Q: What does r2SCAN (VASP, relaxed) give for Al for Ge in the film (site 4, with 2 Ti, 3 Ge and 1 Si as neighbours) at a contact of amorphous Ti0.33(Si,Ge)0.67 on Si0.5Ge0.5, sample 4?
A: The segregation energy from the bulk is -1.04 eV, the shift of the electron barrier is 0.00417 eV and the volume added by the dopant is -0.355 Å³.

Q: What does r2SCAN (our DFT code, on a learned potential's structure) give for a Σ17(410) grain boundary in Cu with S for its tight atom?
A: The specific resistance is 0.6465 fΩ m².

Task: estimate the r2SCAN (VASP) result for oxygen on Ir(111) at +2% strain.
Answer: O adsorption energy at 1/4 ML -1.66 eV, O adsorption energy from 1/4 to 1/2 ML -1.49 eV, O adsorption energy from 1/2 to 1 ML -0.736 eV and change in work function at 1/4 ML 0.33 eV

Q: What does kinetic Monte Carlo on r2SCAN (our DFT code) give for the O adlayer formed by exposing a monolayer of Mo on W(110) to 30 langmuir of O2 at 400 K?
A: The oxygen coverage is 0.46 ML.

Task: estimate the PET-MAD (a learned potential) result for Sb hopping along CH2(for O)-Si⁴⁺-O at a Si(111)/SiO2 interface, model D (around 27: Si-O-Si 148° and 131°).
Answer: formation energy relative to the atom in crystalline Si 3.78 eV and energy change in the hop 1.14 eV

Q: What does a tunnelling model on HSE06 with spin–orbit coupling give for Se for Si in plane 5 (site 8, with 4 Si as neighbours) at a contact of amorphous Ti0.50Si0.50 on Si, wide sample 1?
A: The log10 of the contact resistivity in Ω cm² is -9.45.

Q: What does PET-MAD (a learned potential) give for Si hopping along Si¹⁺-Si³⁺-O at a Si(110)/SiO2 interface, model C (entry 55: Si-Si 2.40 Å, Si-O-Si 142°) at -5.0% strain?
A: The formation energy relative to the atom in crystalline Si is 3.83 eV and the migration barrier is 2.05 eV.

Task: estimate the r2SCAN (our DFT code, relaxing) result for a Σ = 7 (111) twist boundary in iridium with Cl replacing the Ir atom at the roomy site.
Answer: segregation energy per defect -1.57 eV and excess volume 0.521 Å

Task: estimate the PET-OMATPES (a learned potential) result for Co Σ5(210) GB + P_i (site 1) + H_i (site 3) + H_Co (tight site).
Answer: segregation energy per defect -0.451 eV, boundary energy -0.0725 J/m² and excess volume 1.50 Å

Q: What does PET-MAD (a learned potential, grain ang: 20, relaxed ang: 15) give for a Σ11(113) grain boundary in Cu with a vacancy at the loose site in a 4-fold supercell?
A: The segregation energy per defect is 0.127 eV, the boundary energy is 0.844 J/m² and the excess volume is 0.375 Å.

Task: estimate the OrbMol (a learned potential, on PBE0 structures) result for the oxidative addition of the H3Ge–NH2 bond to SiHF.
Answer: binding energy of the complex 96.42 kJ/mol, insertion barrier -42.77 kJ/mol and reaction energy -260.10 kJ/mol

Q: What does HSE06 with spin–orbit coupling give for Ga for Ge in plane 1 (site 4, with 3 Ti, 2 Ge and 1 Si as neighbours) at a contact of amorphous Ti0.50(Si,Ge)0.50 on Si0.5Ge0.5, sample 9?
A: The segregation energy from the bulk is -0.776 eV and the shift of the electron barrier is 0.161 eV.